First-principles data

Task: estimate the r²SCAN on r²SCAN+rVV10 geometries result for a surface N atom (bonded to 2 Si, and to B of the adsorbate; 0.2 Å below the adsorbate-free surface's top heavy atom) beside reacted BF3 (split into BF2 (on N and Si) and F (on Si)) on bare β-Si3N4(0001) (coverage 0.67 per nm²) (remark: the surface is metastable, as it has a lower form; other products may be lower).
Answer: Bader charge on N in the ground state -2.27 e and Bader charge of N with the core hole (hole charge included) -1.70 e

Q: What does DFT (r2SCAN) give for the complex formed by a vacant nitrogen site and an yttrium atom occupying an aluminum lattice site in AlN (q = +1) (remark: leaves out electrons in basins with no nucleus)?
A: The mean QTAIM charge q(N) of 2 atoms 3.6 Å from the centre of the defect is -2.40 e.

Task: estimate the r²SCAN on r²SCAN+rVV10 geometries result for an N atom (bonded to 2 C and Sn; one of 2 alike) of intact adsorbed Sn(NMe2)4 on bare GaAs(110) surface (0.74 nm⁻² coverage) (remark: partly dissociated, with a bond stretched by over 18%).
Answer: Bader charge on N in the ground state -1.29 e, Bader charge of N with the core hole (hole charge included) -1.21 e, increase in the adsorbate's Bader electron population with the core hole (an overestimate of the charge transfer) 0.33 and spread of initial-state N 1s binding-energy shifts over like sites (maximum minus minimum) 0.23 eV